First-principles data

Crystal	Case	Functional	Remark	Result
formation of cyclo[CH2CH2CHCHCH]* and H* from cyclo[CH2CH2CH2CHCH]* on the Mo(111) facet	-	harmonic transition-state theory on r2SCAN+rVV10//rev-vdW-DF2	the same calculation in rev-vdW-DF2 missed its lab check on barriers	log10 of the forward rate constant in s⁻¹ (200 °C) 11.3; log10 of the forward rate constant in s⁻¹ (300 °C) 11.6; log10 of the forward rate constant in s⁻¹ (400 °C) 11.8; log10 of the backward rate constant in s⁻¹ (300 °C, per site at unit coverages) 7.5; log10 of the reaction probability per collision from the gas (300 °C) 0.0
formation of cyclo[CH2CH2CH2CHCH]* and H* from cyclo[CH2CH2CH2CH2CH]* on the RhAl(110) facet with Al/Rh termination	-	harmonic transition-state theory on rev-vdW-DF2	this method missed its lab check on barriers	log10 of the forward rate constant in s⁻¹ (200 °C) 9.9; log10 of the forward rate constant in s⁻¹ (300 °C) 10.5; log10 of the forward rate constant in s⁻¹ (400 °C) 10.8; log10 of the backward rate constant in s⁻¹ (300 °C, per site at unit coverages) 3.8
surface reaction SiF4_ads → SiF3_ads + F_ads on single-crystal Ir(211)	-	harmonic transition-state theory on r2SCAN+rVV10//rev-vdW-DF2	the same calculation in rev-vdW-DF2 missed its lab check on barriers	log10 of the forward rate constant in s⁻¹ (200 °C) 5.1; log10 of the forward rate constant in s⁻¹ (300 °C) 6.2; log10 of the forward rate constant in s⁻¹ (400 °C) 7.1; log10 of the backward rate constant in s⁻¹ (300 °C, per site at unit coverages) 3.3; log10 of the reaction probability per collision from the gas (300 °C) -5.6
the reaction CH3N(C)CH* → CH3NC* + CH* on Co(0001)	-	harmonic transition-state theory on RPBE//rev-vdW-DF2	-	log10 of the forward rate constant in s⁻¹ (200 °C) 9.2; log10 of the forward rate constant in s⁻¹ (300 °C) 9.9; log10 of the forward rate constant in s⁻¹ (400 °C) 10.4; log10 of the backward rate constant in s⁻¹ (300 °C, per site at unit coverages) 0.4
dissociation step MoO(NH2)(OH)(ad) → MoO(NH2)(ad) + OH(ad) on β-Mo2N(001) with mixed Mo/N termination	-	harmonic transition-state theory on r2SCAN+rVV10//rev-vdW-DF2	the same calculation in rev-vdW-DF2 missed its lab check on barriers	log10 of the forward rate constant in s⁻¹ (200 °C) 8.7; log10 of the forward rate constant in s⁻¹ (300 °C) 9.5; log10 of the forward rate constant in s⁻¹ (400 °C) 10.1; log10 of the backward rate constant in s⁻¹ (300 °C, per site at unit coverages) 10.0
the reaction Co(tmeda)Cl* → Co(tmeda)* + Cl* on Co/Si-terminated CoSi(100)	tmeda: tetramethylethylenediamine	harmonic transition-state theory on rev-vdW-DF2	this method missed its lab check on barriers	log10 of the forward rate constant in s⁻¹ (200 °C) 9.1; log10 of the forward rate constant in s⁻¹ (300 °C) 10.0; log10 of the forward rate constant in s⁻¹ (400 °C) 10.5; log10 of the backward rate constant in s⁻¹ (300 °C, per site at unit coverages) 13.1
elementary step AlH(CH3)* → Al(CH3)* + H* at the Al/Sc-terminated (111) surface of Al3Sc	-	harmonic transition-state theory on RPBE//rev-vdW-DF2	no saddle was found on the path	log10 of the forward rate constant in s⁻¹ (200 °C) 9.7; log10 of the forward rate constant in s⁻¹ (300 °C) 10.4; log10 of the forward rate constant in s⁻¹ (400 °C) 10.9; log10 of the backward rate constant in s⁻¹ (300 °C, per site at unit coverages) 9.5
reaction RhH(PF3)* → RhH* + PF3* on Si-terminated MnP-type RhSi(011) (axes b < a < c)	-	harmonic transition-state theory on rev-vdW-DF2	this method missed its lab check on barriers	log10 of the forward rate constant in s⁻¹ (200 °C) -3.0; log10 of the forward rate constant in s⁻¹ (300 °C) -0.3; log10 of the forward rate constant in s⁻¹ (400 °C) 1.6; log10 of the backward rate constant in s⁻¹ (300 °C, per site at unit coverages) 5.6